Simulation summary

Ti₂Ru₃RhAl₂ (space group P4/mmm), Au_Rh defect, 1 in 4 | r2SCAN+rVV10 | density of states within about 0.4 eV of the Fermi level: 0.411 states/eV per atom
ScInNb₂S₄Se₄ (space group Cm) | DFT-r2SCAN | density of states within about 0.4 eV of the Fermi level: 0.201 states/eV per atom
K₂AgBiSb₂ (space group P4̄m2), neutral V_Ag defect, 24-atom cell | DFT-PBEsol (remark: doubtful) | density of states within about 0.4 eV of the Fermi level: 0.313 states/eV per atom
Hf₂ZrCN₂ (space group P3m1), Ti_Hf defect (next to 3 C and 3 N), 1 in 8 | DFT-r2SCAN | density of states within about 0.4 eV of the Fermi level: 0.281 states/eV per atom
Ta₃Mo₃N₄ (space group P4mm), P_N defect (site 3 of 4), 25% P | DFT-PBEsol | density of states within about 0.4 eV of the Fermi level: 0.437 states/eV per atom
WMoN₂ (space group P3m1) | DFT-PBEsol | density of states within about 0.4 eV of the Fermi level: 0.660 states/eV per atom
HfTaC2 (space group R-3m) | SCAN | density of states within about 0.4 eV of the Fermi level: 0.231 states/eV per atom
AuInTe₂ (space group P3m1) | DFT-PBEsol (remark: doubtful) | density of states within about 0.4 eV of the Fermi level: 0.247 states/eV per atom
LaAgSb₂ (space group P4/nmm) | DFT-PBEsol (remark: doubtful) | density of states within about 0.4 eV of the Fermi level: 0.283 states/eV per atom
TiNbGe2Si2 (space group C2), W substituting for Nb, 25% W | DFT-PBE | density of states within about 0.4 eV of the Fermi level: 0.357 states/eV per atom
WC-type NbN | PW91 | density of states within about 0.4 eV of the Fermi level: 0.130 states/eV per atom
TaNbCN (space group Pmm2), neutral Hᵢ defect, 32-atom cell | r2SCAN+SOC | density of states within about 0.4 eV of the Fermi level: 0.448 states/eV per atom
MoNiCuAl (space group Pmmm) | revPBE | density of states within about 0.4 eV of the Fermi level: 0.961 states/eV per atom
PdAs2 (space group Pa-3) | DFT-PBEsol | density of states within about 0.4 eV of the Fermi level: 0.252 states/eV per atom
NiCuAl (space group I4mm), In substituting for Al, 1 in 9 | DFT-PBEsol | density of states within about 0.4 eV of the Fermi level: 0.438 states/eV per atom
ZrTi2N3 (space group P-3m1), Mo substituting for Zr, 1 in 4 | PW91 | density of states within about 0.4 eV of the Fermi level: 0.402 states/eV per atom
Pt₂Ag₂MgPb (space group Imm2) | DFT (LDA) | density of states within about 0.4 eV of the Fermi level: 0.379 states/eV per atom | energy of mixing from PtAgPb and PtAgMg in the Imma structure: -9.522 meV/atom
HfTiN₂ (space group Pmmn) | DFT-PBE | density of states within about 0.4 eV of the Fermi level: 0.348 states/eV per atom
Ge₇C (space group P3m1), P_Ge defect (site 5 of 7), 1 in 28 | DFT-PBEsol | density of states within about 0.4 eV of the Fermi level: 0.162 states/eV per atom
Co4HfZrSi4 (space group Cmmm), Ge substituting for Si (site 1 of 2), 8.33% Ge | DFT-PBE | density of states within about 0.4 eV of the Fermi level: 0.594 states/eV per atom
CuAl2-type CrSb₂, neutral Liᵢ defect, 24-atom cell | DFT-r2SCAN | density of states within about 0.4 eV of the Fermi level: 0.516 states/eV per atom | spin polarisation near the Fermi level: 21.15 % | net spin moment of the cell: 17.36 μB | largest spin moment on one atom: 3.102 μB
TiSiGe (space group F222), Nb substituting for Ti (next to 4 Ge and 6 Si), 25% Nb | DFT-PBE | density of states within about 0.4 eV of the Fermi level: 0.313 states/eV per atom
HfTiSi4 (space group P21/m) | DFT-r2SCAN | density of states within about 0.4 eV of the Fermi level: 0.239 states/eV per atom
LaIr₃B₂ (space group P6/mmm), neutral V_B defect, 36-atom cell | r2SCAN+rVV10 | density of states within about 0.4 eV of the Fermi level: 0.364 states/eV per atom